Calculated properties

bare C54-TiSi2(001) versus amorphous SiO2 with 4.1 OH per nm², initial uptake of tricarbonyl(trimethylenemethane)ruthenium after the inhibitor butanal (100 Pa; a layer with a one-molecule gap in each cell wherever it stays), precursor at 10 Pa
functional: transition-state theory on optB88-vdW//r2SCAN+rVV10 (no better than guessing on published processes)
remark: r2SCAN+rVV10 missed its lab check on sticking probabilities; first steps on ideal surfaces, not a film's selectivity; one patch of a glass that a learned potential made; the reference surface relaxed to a lower form; the slab has a lower form; this approach missed its lab check on selectivity; uptake on TiSi2(001) may be too low
log₁₀ of the uptake selectivity ratio, TiSi2(001) over SiO2, at 150 °C: -12.4

second transition state for Si–O bond breaking in SiO2 etching by liquid water (cluster model SiF3-OSiH3), 3 further explicit waters, in pure water, associative path; at this point: H transfer
functional: ωB97M-V/SMD//B3LYP-D4
WBI of the Si–O bond to the leaving group: 0.69
IAO atomic charge at the Si centre: 2.02 e
partial charge on the leaving oxygen from intrinsic atomic orbital analysis: -1.03 e

reaction Al(N(CH3)2)(CH3)* → Al(CH3)* + N(CH3)2* on Mo(111)
functional: harmonic transition-state theory on r2SCAN+rVV10//rev-vdW-DF2
remark: the same calculation in rev-vdW-DF2 missed its lab check on barriers
log10 k_fwd (s⁻¹) at 200 °C: 8.0
log10 k_fwd (s⁻¹) at 300 °C: 9.0
log10 k_fwd (s⁻¹) at 400 °C: 9.7
log10 of the site-normalized backward rate constant in s⁻¹ at unit coverages, 300 °C: 8.1

α-quartz SiO2 (P3221), Zr on Si's site next to interstitial H, charge 0, spin 1/2, about C1 symmetry, nucleus: Si with 4 O at 1.61 to 1.67 Å, 3.14 Å from the atom with the most spin
functional: PBEsol on HSE06 geometries
remark: this charge is never the stable one
spin-up minus spin-down electron count in the atom's Voronoi cell: 0.083 electrons

H at an interstitial site in amorphous In-Ga oxide (In:Ga = 2:1 at. ratio), sample #7 (180 atoms), Fermi level at the CBM, relative to ½H2
functional: HISS
remark: a learned potential made the glass; the activation energy is too high, to judge by measurements
combined formation (lowest) and long-range migration energy, E_f + Eb, in the +1 charge state: 0.37 eV

monoclinic hafnia (P21/c), strontium-on-hafnium substitution, spin state with total moment 1 μB for defect charge -1 and 0 μB for defect charge -2
functional: HISS
remark: one charge is never the lowest (negative U); the host also self-traps holes; from an extrapolated curve; such barriers missed their lab check, and real ones can be far lower
hole capture barrier Eb (classical, CCD, initial charge state q = -2): 0.00 eV

In-Ga-O in the amorphous phase (In:Ga at. ratio 3:1), O atom (bonded to 4 In; 3.28 Å from the defect) at an O vacancy (charge 0; the missing O was bonded to 2 In and 1 Ga; nearest metals Ga at 1.6 Å, In at 2.0 Å, In at 2.2 Å, Ga at 3.0 Å and In at 3.5 Å)
functional: LAK on r2SCAN geometries
remark: such values missed their lab check; a learned potential made the glass; the sign means little, as η is near 1
electric quadrupole coupling constant C_Q of the O-17 nucleus: 1.65 MHz

O vacancy near the amorphous HfO2/amorphous In3GaZn2O8 interface, 2.9 Å into the amorphous In3GaZn2O8 from interface 1, total charge 0, reaction: the O vacancy + H2 → 2 H on its cations
functional: r2SCAN + transition-state theory with a kT/h prefactor
remark: one path at one site in one model; not checked against measurements
zero-point-corrected log10 of the reverse reaction rate in s⁻¹ at 125 °C: -0.8
zero-point-corrected log10 of the reverse reaction rate in s⁻¹ at 400 °C: 5.0

the reaction Ru(CH2CHCHCH2)(PhEt)* → Ru(CH2CHCHCH)(PhEt)* + H* on Ru(10-15), PhEt: ethylbenzene
functional: harmonic transition-state theory on rev-vdW-DF2
remark: this method missed its lab check on barriers
log10 k_fwd (s⁻¹) at 200 °C: 6.5
log10 k_fwd (s⁻¹) at 300 °C: 7.5
log10 k_fwd (s⁻¹) at 400 °C: 8.2
log10 of the site-normalized backward rate constant in s⁻¹ at unit coverages, 300 °C: -6.6
base-10 logarithm of the reactive sticking coefficient at 300 °C: 0.0

additional zinc atom in the amorphous TiO2 matrix, defect charge +2, EF at mid-gap, mean over cells (lowest-energy site in each)
functional: DD-PBE0 on r2SCAN geometries
remark: not checked against measurements; a learned potential made the glass
E_sol (ref. free Zn atom): -3.88 eV

gas-phase dissociative electron attachment e⁻ + TeCl(NEtMe) → TeCl⁻ + NEtMe
functional: PBE0-D3(BJ)//ωB97X-D3(BJ)
remark: not checked against measurements
thermodynamic energy threshold E_thr at 0 K: -0.37 eV

Si4O5N2 on Si(001), Si dangling bond (backed by three Si, a centre of the Pb family) near the interface, 0.9 Å into the Si from interface 1, total charge +1, reaction: Si-H + H on an anion → bare Si + H2
functional: r²SCAN
remark: one path at one site in one model; the H2 is bound to the site; the same calculation in HSE06 missed its lab check
initial-state energy relative to the isolated neutral dangling bond, gas-phase H2 and a hole at the Si valence-band maximum: -0.20 eV
ΔETS relative to a lone neutral dangling bond, H2 gas and a hole at Ev of Si: 0.80 eV
final-state energy relative to the isolated neutral dangling bond, gas-phase H2 and a hole at the Si VBM: 0.55 eV

Ru(CH2CHCH2)2 + H2 → RuH2(CH2CHCH2)2 (gas phase, oxidative addition)
functional: ωB97X-D3(BJ)
reaction entropy change ΔS at 298 K and a pressure of 1 bar: -130.8 J/(mol K)
ZPE contribution to the enthalpy of reaction: 22.4 kJ/mol

hydroxyl-covered monoclinic ZrO2(-111) with a bridging OH density of 4.5 × 10¹⁴ cm⁻², N atom (in C6H18N3Zr; bonded to 2 C and Zr, and to Zr of the surface; one of 2 alike) of the adsorbed product of the step O-H* + Zr(NMe2)4 → O-Zr(NMe2)3* + HNMe2, adsorbate coverage of 0.75 per nm²
functional: PBEsol ΔSCF on r2SCAN+rVV10 geometries
remark: not checked against measurements; the product may have lower forms
N 1s core-level shift relative to N bonded to 2 C and Zr in gas-phase Zr(NMe2)4: -0.24 eV

the reaction CH3CH2CH* → CH3CH2C* + H* on Si-terminated tetragonal MoSi2(112)
functional: r2SCAN+rVV10//rev-vdW-DF2
remark: the same calculation in rev-vdW-DF2 missed its lab check
forward activation barrier from the adsorbed reactant: 0.82 eV

the reaction Ti(N(CH3)2)2Cl2(g) + 13 AlH(CH3)2(g) → Al3Ti(s) + 2 Al(N(CH3)2)(CH3)2(g) + 6 Al(CH3)3(g) + 2 Al(CH3)2Cl(g) + 13/2 H2(g)
functional: ωB97M-V with measured sublimation enthalpies and rev-vdW-DF2's formation energy of the solid
remark: this method missed its lab check
ΔHr at 298 K: -7.46 eV

gaseous CrO(OH), name: hydroxooxochromium
functional: r2SCAN-D4//ωB97X-D3(BJ)
remark: not checked against measurements
adiabatic ionization potential: 8.73 eV
vertical electron affinity: 0.56 eV
adiabatic electron affinity (AEA): 1.08 eV

adlayer of CN on silicon-terminated RhSi (011) of MnP prototype (lattice constants b < a < c), simulation cell of 1.58 nm² in the surface plane
functional: rev-vdW-DF2
remark: not checked against measurements
mean energy of formation per adspecies at a surface density of 0.6 nm⁻², relative to CH4(g), NH3(g) and H2(g): 2.50 eV
mean energy of formation per adspecies at a surface density of 2.5 nm⁻², relative to CH4(g), NH3(g) and H2(g): 2.57 eV
mean energy of formation per adspecies at a surface density of 5.1 nm⁻², relative to CH4(g), NH3(g) and H2(g): 2.63 eV
mean energy of formation per adspecies at a surface density of 10.1 nm⁻², relative to CH4(g), NH3(g) and H2(g): 2.81 eV

wurtzite AlN (P63mc), vacancy on N's site, charge +1, no free-carrier scattering, 1e20 defects/cm³
functional: HSE06 (partly with r2SCAN force constants) + T-matrix and Boltzmann transport
remark: the same calculation in r2SCAN missed its lab check on dopants that give free carriers; the defect's scattering is probably a little low; a lower structure may have been missed; this charge state may not be the stable one
lattice thermal conductivity perpendicular to the c axis at 300 K: 189 W/m·K
κL ∥ c at 300 K: 173 W/m·K

near-interface In_Al in an a-Al2O3/a-InGaZn4O7 stack, 4-coordinated site (all O) in amorphous Al2O3, 2.1 Å away from interface 1
functional: HSE
remark: one site in one model
spin-only total magnetic moment of the supercell, charge state 0: 0.00 μB
d_min of the In atom (bond to O, q = 0): 2.02 Å
Q(In) from IAO analysis, charge state 0: 1.25 e

bare RuAl(110) surface, Co atom (bonded to 5 C and Co) of intact adsorbed dicobalt hexacarbonyl tert-butylacetylene, adsorbate coverage of 1.00 per nm²
functional: RPBE ΔSCF on r2SCAN+rVV10 geometries
remark: its lab check passed, but had no case like this; its calibration, in a metal, may not carry over; at best metastable, as a reacted form is lower; less sure for a transition metal in a compound
Co 2p3/2 BE (vs. EF, one-point calibration to experiment): 780.03 eV

vanadium mononitride (VN) (P-6m2), cobalt diffusing by the vacancy mechanism, substitutional on the N site, paired with V_N
functional: RPBE on r2SCAN geometries
remark: not checked against measurements
solute–vacancy binding energy (positive = attractive): 1.03 eV

H_i near the a-HfO2/a-InGaZnO4 interface, host a-InGaZnO4, depth from interface 2: 1.0 Å, bonded neighbors: 1 O at q = +1, 1 Hf and 1 In at q = -1
functional: TASK
remark: one site in one model; one charge is only metastable; includes a wider rearrangement of the stack; the same calculation in HSE06 missed its lab check
(+1/-1) charge transition level above the a-InGaZnO4 VBM: 3.29 eV

amorphous InGaZnO4 quenched at 3 K/ps, Ga atom (with a share of the trapped electrons; neighbours O at 1.86, 1.88 and 2.18 Å; nearest metal Zn at 2.44 Å; 1.67 Å from the defect) at an O vacancy holding one H (charge -1; as H on metal; the missing O was bonded to 1 In, 1 Ga and 2 Zn; nearest metals Ga at 1.7 Å, Zn at 1.9 Å, In at 2.4 Å, Zn at 2.5 Å and Ga at 3.5 Å)
functional: LAK ΔSCF on r2SCAN geometries
remark: not checked against measurements; a learned potential made the glass; it may ionize in a larger cell; metals trap two of the electrons, and in HSE06 such forms are almost never as stable as charge +1; without the cell's charged background, about 0.2 eV higher per unit of positive charge
ΔBE(Ga 2p) relative to the Ga mean in the defect-free film: -0.93 eV